DFT results

InBiS2 (P-6m2) | DFT-PBE | D(E) averaged from about 0.2 eV below to about 0.2 eV above E$_F$ 0.233 states/eV per atom | average Fermi velocity 3.826 10⁵ m/s
SrCaCo2O4 (I4/mmm), +1.5% biaxial strain in the (110) plane, other dimensions held | rigid-ion Morse (force field) (remark: doubtful: it relaxed to a cell whose proportions differ from the given one's by over 8%) | strain-induced change in total energy 3.652 meV/atom | mean biaxial stress (tension positive) 2.838 GPa
Ga3AlAs4 (I-42m), +3% uniaxial strain along [100], other dimensions held | MACE-MPA-0 (machine-learned potential) | lowest zone-centre optic mode frequency (negative when imaginary) 86.00 cm⁻¹
TiSi2O6 (C2), +2% biaxial strain in the (100) plane, other dimensions held | DFT (r2SCAN) (remark: without LO-TO splitting) | highest Γ-point phonon frequency 1123 cm⁻¹
VNbC2 (P-6) | PET-OMat-S (machine-learned potential) | V/N 11 Å3/atom
2H-WTe$_2$ | r²SCAN+rVV10 | V/N 26 Å3/atom
orthorhombic VW (Cmmm), +1% biaxial strain in the (001) plane | DFT-PBE | V/N 15 Å3/atom
orthorhombic AuAg$_4$ (Ccce) | DFT (r2SCAN) | formation enthalpy 0.2 eV atom⁻¹
tetragonal Hf$_2$AuCuSi$_4$ (P-4m2), +1.6% biaxial strain in the (110) plane | PET-MAD-S 1.6 (machine-learned potential) | V/N 16 Å3/atom
orthorhombic Ba$_3$ZrTi$_2$O$_9$ (Pmm2), at 4 GPa | RPBE (remark: doubtful) | hole effective mass m$_h$* harmonically averaged over directions 1.326 m₀
Ba3Sn2 (P43212) | mBJ (remark: doubtful: the k-points may have missed a band edge, or a crossing of bands) | average electron effective mass 1.05 m₀
anatase-type ZrO$_2$, -1% biaxial strain in the (001) plane | GW (G0W0 from PBE) | calculated bandgap energy 5.8 eV; vs expt.: unstrained ZrO2 (phase not stated): band gap 5.6 eV (nominal reported gap)
TiO$_2$(B) (C2/m), at 4 GPa | DFT-PBE | calculated lowest direct bandgap 3.006 eV; vs expt.: TiO2 (anatase, I41/amd) at ambient pressure: smallest direct gap 3.5 eV
B1 LiCl, at 1.5 GPa | RPBE | average electron effective mass 0.48 m₀
triclinic TiSn$_2$SiO$_8$ (P-1) | MACE-MPA-0 (machine-learned potential) | lowest zone-centre optic mode frequency (negative when imaginary) 66.55 cm⁻¹
trigonal Ta$_2$VC$_3$ (P-3m1), -1.6% uniaxial strain along [0001] | MACE-MPA-0 (machine-learned potential) | strain-induced change in total energy 3.638 meV/atom | longitudinal stress in uniaxial tension (+) or compression (−) -6.905 GPa
trigonal Cd$_5$HgS$_2$Se$_4$ (P3m1), +2.4% biaxial strain in the (0001) plane | DFT-PBE | strain-induced change in total energy 7.863 meV/atom | mean biaxial stress (tension positive) 1.797 GPa
tetragonal FeGa$_2$Te$_4$ (P-42m), +1% biaxial strain in the (001) plane | DFT-PBEsol (remark: not the ground state) | net magnetization 0.6 μB/atom
Li2TiMoO6 (R3, no. 146) | AM05 (remark: doubtful) | average electron effective mass 2.57 m₀
rhombohedral HgZnSSe (R3m), +1% biaxial strain in the (0001) plane | DFT-PBEsol | unit-cell parameter a 4.087 Å | c-axis lattice parameter 79.79 Å | density 6.508 g/cm^3 | average nearest-neighbor distance 2.440 Å | minimum first-shell distance around Zn 2.310 Å | longest center-to-vertex distance in the Zn coordination polyhedron 2.477 Å
orthorhombic Ge$_2$N$_2$O (Cmc2$_1$), -1.5% uniaxial strain along [001], other dimensions held | LDA+SOC | calculated lowest direct bandgap 3.057 eV
Sn2TiGeS4Se4 (C2) | SCAN | V/N 28 Å3/atom
rhombohedral LaGaB$_2$O$_6$ (R3) | MACE-MPA-0+D3(BJ) (machine-learned potential) | lowest zone-centre optic mode frequency (negative when imaginary) 102.3 cm⁻¹
trigonal InB$_5$P$_2$Sb$_4$ (P3m1) | MACE-MPA-0 (machine-learned potential) | V/N 19 Å3/atom